## Mg3Y3IrSi2 [P-62m]
r2SCAN meta-GGA results
basal-plane ρ_e-ph at room temperature: 36.08 μΩ·cm
phonon-induced electrical resistivity in the c direction at room temperature: 50.24 μΩ·cm
electron-phonon interaction constant lambda: 0.285
conduction-electron mean free path at room temperature: 7.092 nm

## SnNi2Sb [P-6m2], (0001) biaxial strain, ε_∥ = +2.4%, ε_⊥ = 0
DFT (PBEsol) results
basal-plane ρ_e-ph at room temperature: 6.701 μΩ·cm
phonon-induced electrical resistivity in the c direction at room temperature: 17.15 μΩ·cm
electron-phonon interaction constant lambda: 0.266
conduction-electron mean free path at room temperature: 12.45 nm

## Al3IrHf2 [R-3m]
r2SCAN meta-GGA results
basal-plane ρ_e-ph at room temperature: 27.98 μΩ·cm
phonon-induced electrical resistivity in the c direction at room temperature: 19.25 μΩ·cm
electron-phonon interaction constant lambda: 0.371
conduction-electron mean free path at room temperature: 6.888 nm

## Ga2CuLaIn [I-4m2]
r2SCAN meta-GGA results
basal-plane ρ_e-ph at room temperature: 18.63 μΩ·cm
phonon-induced electrical resistivity in the c direction at room temperature: 27.18 μΩ·cm
electron-phonon interaction constant lambda: 0.330
conduction-electron mean free path at room temperature: 10.98 nm

## GaZnTi2 [I4/mmm], at the lattice parameters of Ti2ZnSn
DFT (PBEsol) results
basal-plane ρ_e-ph at room temperature: 22.66 μΩ·cm
phonon-induced electrical resistivity in the c direction at room temperature: 51.65 μΩ·cm
electron-phonon interaction constant lambda: 0.431
conduction-electron mean free path at room temperature: 3.830 nm

## AlZr2Sc [I4/mmm]
r2SCAN meta-GGA results
basal-plane ρ_e-ph at room temperature: 35.49 μΩ·cm
phonon-induced electrical resistivity in the c direction at room temperature: 66.98 μΩ·cm
electron-phonon interaction constant lambda: 0.811
conduction-electron mean free path at room temperature: 3.060 nm

## W2Si [I4/mcm]
DFT (PBEsol) results
basal-plane ρ_e-ph at room temperature: 29.23 μΩ·cm
phonon-induced electrical resistivity in the c direction at room temperature: 15.30 μΩ·cm
electron-phonon interaction constant lambda: 0.555
conduction-electron mean free path at room temperature: 4.503 nm

## AgW [P4/nmm]
r2SCAN meta-GGA results
basal-plane ρ_e-ph at room temperature: 14.47 μΩ·cm
phonon-induced electrical resistivity in the c direction at room temperature: 25.23 μΩ·cm
electron-phonon interaction constant lambda: 0.270
conduction-electron mean free path at room temperature: 9.788 nm

## Cu5Ta [P4/mmm]
r2SCAN meta-GGA results
basal-plane ρ_e-ph at room temperature: 11.69 μΩ·cm
phonon-induced electrical resistivity in the c direction at room temperature: 22.17 μΩ·cm
electron-phonon interaction constant lambda: 0.529
conduction-electron mean free path at room temperature: 7.302 nm

## AuAg [P4/nmm]
DFT (PBEsol) results
basal-plane ρ_e-ph at room temperature: 2.230 μΩ·cm
phonon-induced electrical resistivity in the c direction at room temperature: 2.737 μΩ·cm
electron-phonon interaction constant lambda: 0.157
conduction-electron mean free path at room temperature: 37.91 nm

## Y3PdCu2 [P4/mmm]
r2SCAN meta-GGA results
basal-plane ρ_e-ph at room temperature: 22.76 μΩ·cm
phonon-induced electrical resistivity in the c direction at room temperature: 34.92 μΩ·cm
electron-phonon interaction constant lambda: 0.506
conduction-electron mean free path at room temperature: 4.713 nm

## AlAgMg2Ba [I4mm]
r2SCAN meta-GGA results
basal-plane ρ_e-ph at room temperature: 49.47 μΩ·cm
phonon-induced electrical resistivity in the c direction at room temperature: 26.31 μΩ·cm
electron-phonon interaction constant lambda: 0.462
conduction-electron mean free path at room temperature: 6.804 nm